DFT results

With PBE0, we obtain for a Si atom occupying a Hf lattice site neighboring a C atom occupying an O lattice site in monoclinic HfO2 a transition level above valence band (+4/+3) of 2.94 eV, a transition level above valence band (+3/+2) of 3.05 eV and a transition level above valence band (+2/-2) of 3.81 eV.